crystal & symmetry & case & method & calculated band gap [eV] \\
\hline
Mo4S5Se3 & Cm & - & HSE06@PBE & 1.16 \\
Cd2SSe & R3m & +1.5% biaxial strain in the (0001) plane, other dimensions held & HSE06@PBE & 1.48 \\
Cd6TeS2Se3 & C2 & - & PBE0@PBE & 2.13 \\
KLiPdBr4 & Pmmm & - & HSE06@PBE & 2.24 \\